Computed values

Crystal & Case & Method & Remark & Result \\
\hline
amorphous InGaZnO4 & O atom (neighbours Ga at 1.86 Å (which has 3 O), In at 2.10 Å (6 O), In at 2.25 Å (6 O); 2.81 Å from the defect) at interstitial H (charge -1; as H on metal; nearest metals Ga at 1.6 Å, Zn at 2.9 Å, Ga at 3.2 Å, In at 3.2 Å and Ga at 3.3 Å) & r2SCAN meta-GGA & not checked against measurements; a learned potential made the glass; usually not the lowest form at this charge; without the cell's charged background, about 0.2 eV higher per unit of positive charge; with the core hole its sign may differ & initial-state O 1s core-level shift (CLS) from the mean O binding energy in the defect-free film -0.50 eV; O 1s BE shift (initial state only, same atom, defective minus pristine) -0.57 eV \\
amorphous In-Ga-Zn oxide (In:Ga:Zn = 2:3:1) & O atom (bonded to 1 In and 2 Ga; to 1 In, 2 Ga and 1 Zn without the defect; 3.48 Å from the defect) at interstitial H (charge +1; as a hydroxyl; nearest metals Ga at 2.4 Å, Ga at 2.5 Å, Ga at 2.8 Å, Ga at 2.8 Å and In at 3.2 Å) & r2SCAN meta-GGA & not checked against measurements; a learned potential made the glass; without the cell's charged background, about 0.2 eV higher per unit of positive charge; with the core hole its sign may differ & initial-state O 1s core-level shift (CLS) from the mean O binding energy in the defect-free film 0.43 eV; O 1s BE shift (initial state only, same atom, defective minus pristine) 0.04 eV \\
a-In–Ga–Zn–O with cation ratio In:Ga:Zn = 1:3:6 & O atom (bonded to 1 Ga and 2 Zn; 2.83 Å from the defect) at an O vacancy holding one H (charge +1; as H on metal; the missing O was bonded to 2 Ga and 2 Zn; nearest metals Ga at 1.8 Å, Ga at 2.3 Å, Zn at 2.3 Å, Zn at 2.5 Å and Zn at 3.2 Å) & r2SCAN meta-GGA & not checked against measurements; a learned potential made the glass; without the cell's charged background, about 0.2 eV higher per unit of positive charge; with the core hole its sign may differ & initial-state O 1s core-level shift (CLS) from the mean O binding energy in the defect-free film -0.54 eV; O 1s BE shift (initial state only, same atom, defective minus pristine) -0.24 eV \\
In-Zn-O in the amorphous phase (In:Zn at. ratio 1:5) & O atom (bonded to 2 In and 2 Zn; 2.83 Å from the defect) at an O vacancy holding two H (charge +2; as one H on metal and a hydroxyl; the missing O was bonded to 3 In; nearest metals In at 2.1 Å, In at 2.2 Å, In at 2.9 Å, Zn at 3.5 Å and In at 3.6 Å) & r2SCAN meta-GGA & not checked against measurements; a learned potential made the glass; without the cell's charged background, about 0.2 eV higher per unit of positive charge; with the core hole its sign may differ & initial-state O 1s core-level shift (CLS) from the mean O binding energy in the defect-free film 0.33 eV; O 1s BE shift (initial state only, same atom, defective minus pristine) 0.24 eV \\
a-In–Ga–Zn–O with cation ratio In:Ga:Zn = 3:1:1 & O atom (bonded to 4 In; 3.10 Å from the defect) at an O vacancy (charge +2; the missing O was bonded to 2 In, 1 Ga and 1 Zn; nearest metals Zn at 2.1 Å, In at 2.5 Å, In at 2.5 Å, Ga at 2.7 Å and In at 3.5 Å) & r2SCAN meta-GGA & not checked against measurements; a learned potential made the glass; includes a lasting rearrangement of the glass; without the cell's charged background, about 0.2 eV higher per unit of positive charge; with the core hole its sign may differ & initial-state O 1s core-level shift (CLS) from the mean O binding energy in the defect-free film -0.11 eV; O 1s BE shift (initial state only, same atom, defective minus pristine) 0.08 eV \\
amorphous Ga-Zn oxide (Ga:Zn = 5:1) & O atom (bonded to 3 Ga; 2.69 Å from the defect) at interstitial H (charge -1; as a hydroxyl; nearest metals Ga at 2.6 Å, Zn at 2.7 Å, Ga at 3.1 Å, Ga at 3.2 Å and Ga at 3.3 Å) & r2SCAN meta-GGA & not checked against measurements; a learned potential made the glass; metals trap two of the electrons, and in HSE06 such forms are almost never as stable as charge +1; includes a lasting rearrangement of the glass; without the cell's charged background, about 0.2 eV higher per unit of positive charge; with the core hole its sign may differ & initial-state O 1s core-level shift (CLS) from the mean O binding energy in the defect-free film 0.76 eV; O 1s BE shift (initial state only, same atom, defective minus pristine) 0.03 eV \\
a-In–Ga–Zn–O with cation ratio In:Ga:Zn = 5:1:3 & O atom (bonded to 2 In, 1 Ga and 1 Zn; 2.76 Å from the defect) at an O vacancy holding two H (charge 0; as two H on metals; the missing O was bonded to 3 In and 1 Ga; nearest metals Ga at 1.9 Å, In at 2.3 Å, In at 2.3 Å, In at 2.4 Å and In at 3.5 Å) & r2SCAN meta-GGA & not checked against measurements; a learned potential made the glass; with the core hole its sign may differ & initial-state O 1s core-level shift (CLS) from the mean O binding energy in the defect-free film 0.28 eV; O 1s BE shift (initial state only, same atom, defective minus pristine) 0.24 eV \\
a-In–Ga–Zn–O with cation ratio In:Ga:Zn = 2:2:1 & O atom (bonded to 1 Ga and 2 Zn; to 1 Ga and 3 Zn without the defect; 1.49 Å from the defect) at interstitial H (charge +1; as a hydroxyl; nearest metals Ga at 2.3 Å, Ga at 2.3 Å, Zn at 2.4 Å, Zn at 2.5 Å and In at 2.6 Å) & r2SCAN meta-GGA & not checked against measurements; a learned potential made the glass; includes a lasting rearrangement of the glass; without the cell's charged background, about 0.2 eV higher per unit of positive charge; with the core hole its sign may differ & initial-state O 1s core-level shift (CLS) from the mean O binding energy in the defect-free film -0.05 eV; O 1s BE shift (initial state only, same atom, defective minus pristine) -0.03 eV \\
amorphous In-Ga-Zn oxide (In:Ga:Zn = 4:1:1) & O atom (bonded to 3 In and 1 Ga; 2.51 Å from the defect) at interstitial H (charge -1; as H on metal; nearest metals In at 1.8 Å, In at 2.1 Å, Zn at 2.2 Å, Zn at 2.8 Å and Ga at 3.0 Å) & r2SCAN meta-GGA & not checked against measurements; a learned potential made the glass; the structure isn't a minimum in HSE06; usually not the lowest form at this charge; without the cell's charged background, about 0.2 eV higher per unit of positive charge; with the core hole its sign may differ & initial-state O 1s core-level shift (CLS) from the mean O binding energy in the defect-free film 0.21 eV; O 1s BE shift (initial state only, same atom, defective minus pristine) -0.10 eV \\
a-In–Ga–Zn–O with cation ratio In:Ga:Zn = 4:2:3 & O atom (bonded to 1 In and 3 Zn; 3.49 Å from the defect) at interstitial H (charge +1; as a hydroxyl; nearest metals Ga at 2.3 Å, Zn at 2.4 Å, Ga at 2.8 Å, In at 3.1 Å and Zn at 3.2 Å) & r2SCAN meta-GGA & not checked against measurements; a learned potential made the glass; without the cell's charged background, about 0.2 eV higher per unit of positive charge; with the core hole its sign may differ & initial-state O 1s core-level shift (CLS) from the mean O binding energy in the defect-free film 0.44 eV; O 1s BE shift (initial state only, same atom, defective minus pristine) -0.03 eV \\
a-In–Ga–Zn–O with cation ratio In:Ga:Zn = 1:2:1 & O atom (neighbours Ga at 1.85 Å (which has 4 O), Zn at 1.95 Å (4 O), In at 2.09 Å (4 O); 3.35 Å from the defect) at an O vacancy (charge 0; the missing O was bonded to 1 In, 2 Ga and 1 Zn; nearest metals Ga at 1.6 Å, In at 1.6 Å, Zn at 1.9 Å, Ga at 3.2 Å and Ga at 3.2 Å) & r2SCAN meta-GGA & not checked against measurements; a learned potential made the glass; includes a lasting rearrangement of the glass; with the core hole its sign may differ & initial-state O 1s core-level shift (CLS) from the mean O binding energy in the defect-free film -0.55 eV; O 1s BE shift (initial state only, same atom, defective minus pristine) -0.56 eV \\
amorphous In-Ga oxide (In:Ga = 2:1) & O atom (bonded to 2 In and 2 Ga; 3.66 Å from the defect) at an O vacancy holding one H (charge +1; as H on metal; the missing O was bonded to 3 In and 1 Ga; nearest metals In at 2.1 Å, Ga at 2.1 Å, In at 2.4 Å, In at 2.6 Å and In at 3.3 Å) & r2SCAN meta-GGA & not checked against measurements; a learned potential made the glass; without the cell's charged background, about 0.2 eV higher per unit of positive charge; with the core hole its sign may differ & initial-state O 1s core-level shift (CLS) from the mean O binding energy in the defect-free film 0.17 eV; O 1s BE shift (initial state only, same atom, defective minus pristine) -0.24 eV \\
a-In–Ga–Zn–O with cation ratio In:Ga:Zn = 1:3:2 & O atom (bonded to 1 Ga and 2 Zn; 3.36 Å from the defect) at interstitial H (charge -1; as a hydroxyl; nearest metals Zn at 2.4 Å, Zn at 2.5 Å, Ga at 2.5 Å, Zn at 2.8 Å and In at 3.1 Å) & r2SCAN meta-GGA & not checked against measurements; a learned potential made the glass; metals trap two of the electrons, and in HSE06 such forms are almost never as stable as charge +1; includes a lasting rearrangement of the glass; without the cell's charged background, about 0.2 eV higher per unit of positive charge; with the core hole its sign may differ & initial-state O 1s core-level shift (CLS) from the mean O binding energy in the defect-free film -0.20 eV; O 1s BE shift (initial state only, same atom, defective minus pristine) -0.07 eV \\
In-Zn-O in the amorphous phase (In:Zn at. ratio 1:2) & O atom (neighbours Zn at 1.96 Å (which has 4 O), Zn at 2.04 Å (5 O), Zn at 2.06 Å (4 O), Zn at 2.09 Å (4 O), In at 2.63 Å (5 O); 3.93 Å from the defect) at an O vacancy holding one H (charge -1; as H on metal; the missing O was bonded to 4 In; nearest metals In at 1.9 Å, In at 2.2 Å, In at 2.3 Å, In at 2.7 Å and Zn at 2.9 Å) & r2SCAN meta-GGA & not checked against measurements; a learned potential made the glass; it may ionize in a larger cell; metals trap two of the electrons, and in HSE06 such forms are almost never as stable as charge +1; without the cell's charged background, about 0.2 eV higher per unit of positive charge; with the core hole its sign may differ & initial-state O 1s core-level shift (CLS) from the mean O binding energy in the defect-free film 0.19 eV; O 1s BE shift (initial state only, same atom, defective minus pristine) -0.45 eV \\
In$_2$O$_3$ with an amorphous structure & O atom (bonded to 4 In; 2.78 Å from the defect) at interstitial H (charge +1; as a hydroxyl; nearest metals In at 2.5 Å, In at 2.6 Å, In at 2.7 Å, In at 2.7 Å and In at 2.7 Å) & r2SCAN meta-GGA & not checked against measurements; a learned potential made the glass; without the cell's charged background, about 0.2 eV higher per unit of positive charge; with the core hole its sign may differ & initial-state O 1s core-level shift (CLS) from the mean O binding energy in the defect-free film 0.21 eV; O 1s BE shift (initial state only, same atom, defective minus pristine) -0.19 eV \\
In-Ga-O in the amorphous phase (In:Ga at. ratio 1:1) & O atom (bonded to 3 In and 1 Ga; 3.66 Å from the defect) at an O vacancy (charge +2; the missing O was bonded to 3 In; nearest metals In at 1.9 Å, In at 2.3 Å, In at 2.4 Å, In at 3.1 Å and Ga at 3.2 Å) & r2SCAN meta-GGA & not checked against measurements; a learned potential made the glass; without the cell's charged background, about 0.2 eV higher per unit of positive charge; with the core hole its sign may differ & initial-state O 1s core-level shift (CLS) from the mean O binding energy in the defect-free film -0.37 eV; O 1s BE shift (initial state only, same atom, defective minus pristine) 0.04 eV \\
In-Ga-O in the amorphous phase (In:Ga at. ratio 3:1) & O atom (bonded to 3 In and 1 Ga; 3.79 Å from the defect) at an O vacancy holding one H (charge +1; as H on metal; the missing O was bonded to 3 In; nearest metals In at 2.0 Å, In at 2.1 Å, In at 2.2 Å, In at 3.7 Å and In at 3.7 Å) & r2SCAN meta-GGA & not checked against measurements; a learned potential made the glass; without the cell's charged background, about 0.2 eV higher per unit of positive charge; with the core hole its sign may differ & initial-state O 1s core-level shift (CLS) from the mean O binding energy in the defect-free film 0.18 eV; O 1s BE shift (initial state only, same atom, defective minus pristine) 0.04 eV \\
amorphous In-Ga oxide (In:Ga = 1:5) & O atom (bonded to 2 Ga; to 1 In and 2 Ga without the defect; 1.52 Å from the defect) at interstitial H (charge -1; as a hydroxyl; nearest metals Ga at 2.5 Å, Ga at 2.5 Å, Ga at 2.7 Å, Ga at 3.0 Å and Ga at 3.1 Å) & r2SCAN meta-GGA & not checked against measurements; a learned potential made the glass; metals trap two of the electrons, and in HSE06 such forms are almost never as stable as charge +1; includes a lasting rearrangement of the glass; without the cell's charged background, about 0.2 eV higher per unit of positive charge; with the core hole its sign may differ & initial-state O 1s core-level shift (CLS) from the mean O binding energy in the defect-free film -0.55 eV; O 1s BE shift (initial state only, same atom, defective minus pristine) -0.30 eV \\
amorphous In-Zn oxide (In:Zn = 5:1) & O atom (bonded to 4 In; 3.09 Å from the defect) at an O vacancy (charge 0; the missing O was bonded to 3 In and 1 Zn; nearest metals In at 1.8 Å, Zn at 2.4 Å, In at 2.6 Å, In at 2.7 Å and In at 3.0 Å) & r2SCAN meta-GGA & not checked against measurements; a learned potential made the glass; it may ionize in a larger cell; with the core hole its sign may differ & initial-state O 1s core-level shift (CLS) from the mean O binding energy in the defect-free film 0.00 eV; O 1s BE shift (initial state only, same atom, defective minus pristine) 0.11 eV \\
a-In–Ga–Zn–O with cation ratio In:Ga:Zn = 1:1:2 & O atom (bonded to 1 In, 1 Ga and 1 Zn; 2.95 Å from the defect) at interstitial H (charge -1; as a hydroxyl; nearest metals Ga at 2.4 Å, In at 2.7 Å, In at 2.8 Å, Zn at 3.0 Å and In at 3.0 Å) & r2SCAN meta-GGA & not checked against measurements; a learned potential made the glass; it may ionize in a larger cell; metals trap two of the electrons, and in HSE06 such forms are almost never as stable as charge +1; includes a lasting rearrangement of the glass; without the cell's charged background, about 0.2 eV higher per unit of positive charge; with the core hole its sign may differ & initial-state O 1s core-level shift (CLS) from the mean O binding energy in the defect-free film -0.41 eV; O 1s BE shift (initial state only, same atom, defective minus pristine) 0.15 eV \\
amorphous In-Ga-Zn oxide (In:Ga:Zn = 10:1:1) & O atom (bonded to 3 In and 1 Zn; 3.96 Å from the defect) at interstitial H (charge +1; as a hydroxyl; nearest metals In at 2.5 Å, In at 2.6 Å, In at 2.6 Å, In at 2.9 Å and In at 3.1 Å) & r2SCAN meta-GGA & not checked against measurements; a learned potential made the glass; without the cell's charged background, about 0.2 eV higher per unit of positive charge; with the core hole its sign may differ & initial-state O 1s core-level shift (CLS) from the mean O binding energy in the defect-free film 0.28 eV; O 1s BE shift (initial state only, same atom, defective minus pristine) 0.03 eV \\
In-Ga-O in the amorphous phase (In:Ga at. ratio 1:2) & O atom (bonded to 1 In and 2 Ga; 2.92 Å from the defect) at an O vacancy holding one H (charge -1; as H on metal; the missing O was bonded to 4 Ga; nearest metals Ga at 1.7 Å, Ga at 2.0 Å, Ga at 2.2 Å, Ga at 2.2 Å and Ga at 3.3 Å) & r2SCAN meta-GGA & not checked against measurements; a learned potential made the glass; it may ionize in a larger cell; metals trap two of the electrons, and in HSE06 such forms are almost never as stable as charge +1; without the cell's charged background, about 0.2 eV higher per unit of positive charge; with the core hole its sign may differ & initial-state O 1s core-level shift (CLS) from the mean O binding energy in the defect-free film -0.28 eV; O 1s BE shift (initial state only, same atom, defective minus pristine) -0.11 eV \\
Ga-Zn-O in the amorphous phase (Ga:Zn at. ratio 1:2) & O atom (bonded to 4 Zn; 3.08 Å from the defect) at an O vacancy holding two H (charge +2; as one H on metal and a hydroxyl; the missing O was bonded to 1 Ga and 3 Zn; nearest metals Ga at 1.9 Å, Zn at 1.9 Å, Zn at 2.1 Å, Zn at 2.8 Å and Zn at 3.3 Å) & r2SCAN meta-GGA & not checked against measurements; a learned potential made the glass; without the cell's charged background, about 0.2 eV higher per unit of positive charge; with the core hole its sign may differ & initial-state O 1s core-level shift (CLS) from the mean O binding energy in the defect-free film 0.40 eV; O 1s BE shift (initial state only, same atom, defective minus pristine) 0.27 eV \\
amorphous Ga2O3 & O atom (neighbours Ga at 1.84 Å (which has 4 O), Ga at 1.86 Å (4 O), Ga at 1.91 Å (5 O)), defect-free, quenched sample 1 & r2SCAN meta-GGA & not checked against measurements; a learned potential made the glass & initial-state O 1s core-level shift (CLS) from the mean O binding energy in the defect-free film -0.21 eV \\